- 4H-silicon carbide, V_Si, 4H polytype, charge -3, spin 1/2, on the quasi-cubic site of Si, about Cs symmetry, nucleus: Si with 4 C at 1.84 to 1.90 Å, 1.84 Å from the atom with the most spin: r2SCAN on HSE06 geometries net spin within the atom's Voronoi cell 0.009 electrons
- Si (silicon), (Sn_Si + C_i) complex, charge +1, spin 1/2, about Cs symmetry, nucleus: Si with 1 C at 1.78 Å and 3 Si at 2.31 to 2.65 Å, 1.78 Å from the atom with the most spin: PBEsol on HSE06 geometries (remark: sensitive to the k-mesh) net spin within the atom's Voronoi cell 0.007 electrons
- monoclinic hafnium oxide (space group No. 14), (H_i + N_i) complex, charge +1, spin 1/2, about C1 symmetry, nucleus: Hf with 7 O at 2.05 to 2.33 Å and 1 N at 2.18 Å, 2.18 Å from the atom with the most spin: hybrid DFT (HSE06) (remark: this charge is never the stable one) net spin within the atom's Voronoi cell -0.006 electrons, d contribution to the site's PAW-sphere spin magnetisation -0.006 electrons
- β-silicon nitride (space group No. 176), (Ti_Si + V_N) complex, charge 0, spin 1/2, on the N site with 3 Si at a mean 1.73 Å, about Cs symmetry, nucleus: Si with 3 N at 1.75 Å, 2.77 Å from the atom with the most spin: hybrid DFT (HSE06) net spin within the atom's Voronoi cell 0.090 electrons, spin-up minus spin-down s occupation in the atom's PAW sphere 0.014 electrons, PAW-sphere p spin population of the atom 0.025 electrons, d contribution to the site's PAW-sphere spin magnetisation 0.005 electrons
- alpha-quartz silica (space group No. 154), (C_O + P_Si) complex, charge +1, spin 1, about C1 symmetry, nucleus: Si with 3 O at 1.60 to 1.61 Å and 1 C at 1.82 Å, 1.82 Å from the atom with the most spin: r2SCAN on HSE06 geometries net spin within the atom's Voronoi cell 0.009 electrons